DFT results

At the DLPNO-CCSD(T)/CBS//B3LYP-D4 plus ωB97M-V/SMD solvation level, Si-Si bond oxidation in an aqueous medium with HO2⁻ as the oxidant (silicon represented by a SiF3-SiH3 cluster) (multistep oxidation in 1 M etchant with 3 extra explicit solvent waters) (remark: this method missed its lab check) shows a Gibbs energy of the fifth transition state relative to the separated reactants (Si-O forms, Si-Si breaks, O-O breaks and H transfer, 25 °C) of -24.9 kJ/mol and a Gibbs energy ΔG of the post-reactive complex relative to the reactants at infinite separation (25 °C) of -613.7 kJ/mol. At the r2SCAN-D4/SMD//B3LYP-D4 level, Si–N bond scission in aqueous Si(NH2)3-N(CH3)SiH3, a molecular model of SiCN, by H2O with the aid of H3PO4 (1 M etchant, 3 more waters treated explicitly, associative channel) (remark: this method missed its lab check; in ωB97M-V/SMD it lies below a neighboring minimum, so is no barrier from that side) shows a TS5 Gibbs energy minus the sum of the isolated reactant Gibbs energies (2 H transfers, T = 25 °C) of -68.3 kJ/mol, a Gibbs energy of the seventh transition state relative to the separated reactants (H transfer, 25 °C) of -63.9 kJ/mol and a Gibbs energy of the eighth transition state relative to the separated reactants (H transfer, 25 °C) of -56.2 kJ/mol. At the r2SCAN-D4/SMD//B3LYP-D4 level, the reaction SiF3-OSi(OH)3 + HO2⁻ (aq, Si-O cleavage, anion O-O bond kept, SiO2 cluster model) (1 M etchant, 3 more waters treated explicitly, associative channel) (remark: this method missed its lab check; the vibrations don't confirm a saddle) shows a Gibbs free energy of TS5 (H transfer) relative to the separated reactants at 25 °C of -31.5 kJ/mol. At the ωB97M-V/C-PCM//B3LYP-D4 level, Ge–O bond cleavage in GeF3-OGe(OH)3 (a cluster model of GeO2) by HF in aqueous solution (1 M etchant, 3 more waters treated explicitly, associative channel) (remark: this method missed its lab check) shows a ΔG of TS5 (Ge–O cleavage) vs. separated reactants at 25 °C of -9.8 kJ/mol and a Gibbs energy ΔG of the post-reactive complex relative to the reactants at infinite separation (25 °C) of -50.2 kJ/mol. At the DLPNO-CCSD(T)/CBS//B3LYP-D4 plus ωB97M-V/SMD solvation level, the aqueous reaction of HF with Si(NH2)2F–NHSiH3 (a molecular model of silicon nitride) to cleave the Si–N linkage (1 M etchant, 2 more waters treated explicitly, associative channel) (remark: this method missed its lab check; the vibrations don't confirm a saddle) shows a ΔG of TS5 (Si–N cleavage) vs. separated reactants at 25 °C of -29.6 kJ/mol. According to PBE0-D3(BJ)/SMD//B3LYP-D4, the silicon nitride wet-etch step in which aqueous H3O⁺ breaks the Si-N bond of the model cluster Si(NH2)3-NHSiH3 by acid hydrolysis (1 M etchant, 3 more waters treated explicitly, associative channel) (remark: this method missed its lab check; in ωB97M-V/SMD it lies below a neighboring minimum, so is no barrier from that side) has a Gibbs free energy of TS5 (H transfer) relative to the separated reactants at 25 °C of -61.7 kJ/mol. At the ωB97M-V/SMD//B3LYP-D4 level, aqueous-phase silicon–nitrogen bond hydrolysis assisted by H3PO4 in silicon nitride modeled as the Si(NH2)3-NHSiH3 cluster (1 M etchant, 3 more waters treated explicitly, associative channel) (remark: this method missed its lab check) shows a Gibbs free energy of TS5 (H transfer) relative to the separated reactants at 25 °C of -27.0 kJ/mol, a relative Gibbs energy of intermediate 5 (adduct, 25 °C, separated reactants = 0) of -42.1 kJ/mol, a free energy of the sixth transition state (Si-N bond breaking) relative to the isolated reactants at 25 °C of -15.8 kJ/mol and a Gibbs energy ΔG of the post-reactive complex relative to the reactants at infinite separation (25 °C) of -118.5 kJ/mol. At the ωB97M-V/SMD//B3LYP-D4 level, Si–N bond scission in aqueous Si(NH2)3-NHSi(CH3)3, a molecular model of SiCN, by H2O with the aid of H3PO4 (1 M etchant, 3 more waters treated explicitly, associative channel) (remark: this method missed its lab check; the vibrations don't confirm a saddle) shows a Gibbs free energy of TS5 (H transfer) relative to the separated reactants at 25 °C of -15.7 kJ/mol. According to r2SCAN-D4/SMD//B3LYP-D4, aqueous-phase scission of the silicon–oxygen bond in Si(OH)F2-OSiH3 (a molecular model for SiO2) by the F⁻ ion (1 M etchant, 6 more waters treated explicitly, associative channel) (remark: this method missed its lab check) has a ΔG of TS5 (Si–O cleavage) vs. separated reactants at 25 °C of 20.3 kJ/mol and a Gibbs energy ΔG of the post-reactive complex relative to the reactants at infinite separation (25 °C) of -17.3 kJ/mol.